First-principles data

compound & symmetry & theory & result \\
\hline
monoclinic C2 Hf2 N3 Nb3 & C2/m & GGA-PBEsol & density of electronic states g(E) within roughly 0.2 eV on either side of the Fermi level 0.369 states/eV per atom \\
orthorhombic Hf1 Si6 Ta2 & C222 & MACE-MPA-0 (machine-learned potential) & shear modulus (VRH average) 131.2 GPa; Young's modulus (Voigt–Reuss–Hill average) 327.3 GPa \\